Simulation summary

the gas-phase protolysis GeH4 + HN(CH3)2 → GeH3N(CH3)2 + H2 / ωB97M-V//ωB97X-D3(BJ) (remark: this method missed its lab check on activation energies) / enthalpy of the singlet transition state relative to the separated reactants at 298 K 177.4 kJ mol⁻¹
the aqueous cleavage of the Si-N bond of Si(NH2)(OH)2-NHSiH3 (a cluster model of silicon nitride) by H2PO4⁻, 3 further explicit waters, etchant at 1 mol/L, associative path / PBE0-D3(BJ)/SMD//B3LYP-D4 (remark: this method missed its lab check; probably overstates the barrier, as another protonated group would leave first; ωB97M-V's Si-N barriers are far below those from measured etch rates) / Gibbs free energy of activation ΔG‡ at 25 °C for the greatest climb from the reactants or any previously reached minimum 35.9 kJ mol⁻¹ / log10 of the Eyring rate constant per bond (s⁻¹) at 25 °C and 1 M etchant 6.5
C interstitial at the Si-terminated NiSi2(111)–N-terminated TiN(111) coincidence interphase boundary, areal solute density 1/0.88 nm⁻², commensurate 7:12 surface cells, θ = 10.9°, ε(TiN) = -2.8%, -2.8% / DFT-PBEsol (remark: the same calculation in r2SCAN missed its lab check; an idealized interface, with no sites tried inside the TiN; the conductor would break within itself first; the fracture surfaces are metastable) / change in ideal work of separation per segregant atom, Rice-Wang thermodynamic model, segregant on the TiN fracture surface (negative if embrittling) -1.62 eV
layered hexagonal phase of Al0.75Sc0.25N containing calcium at 2.08% and silicon at 2.08% of the cation sites, constrained to stay flat, zero stress, one Al34Sc12SiCaN48 special quasirandom structure (SQS) / HSE06 on r2SCAN+rVV10 geometries (remark: not checked against measurements) / energy relative to the wurtzite phase 123.2 meV per formula unit
amorphous In-Ga mixed oxide with a molar In-to-Ga ratio of 3:1, O atom (bonded to 3 In and 1 Ga; 3.97 Å from the defect) at interstitial H (charge +1; as a hydroxyl; nearest metals Ga at 2.5 Å, In at 2.5 Å, In at 2.6 Å, In at 2.6 Å and In at 3.1 Å) / DFT (r2SCAN) (remark: such values missed their lab check; a learned potential made the glass) / electric quadrupole coupling constant C_Q of the O-17 nucleus 1.90 MHz / asymmetry η_Q of the quadrupole coupling tensor 0.80
hydroxylated anatase TiO2(001), with 4.7 terminal OH per nm², surface Ti atom (bonded to 5 O, and to N of the adsorbate; 1.6 Å below the adsorbate-free surface's top heavy atom) beside intact adsorbed trisilylamine, coverage 0.78 per nm² / PBEsol ΔSCF on r2SCAN+rVV10 geometries (remark: its lab check passed, but had no case like this; the real surface's full reconstruction is left out; its calibration, in a metal, may not carry over; less sure for a transition metal in a compound) / E_B(Ti 2p3/2) (adsorbate-free surface E_vac = 0, calibrated to one experimental line) 462.95 eV
solid C8H24B2N2 (SMILES CC(C)(C)[NH+]1[BH2-][NH+](C(C)(C)C)[BH2-]1), molecular crystal, space group Pbca, 4 formula units per primitive cell / rev-vdW-DF2 (remark: this method missed its lab check on differences between like compounds; probably too high, as the crystal has no thermal expansion or disorder) / ΔS_sub(298 K, 1 bar) 201 J/(mol K)
the reaction cyclo[CCHCH2CHCCHCH2CH]* → cyclo[CCCH2CHCCHCH2CH]* + H* on Pt(111) / rev-vdW-DF2 (remark: not checked against measurements) / reaction energy at infinite separation of the adsorbed species 0.21 eV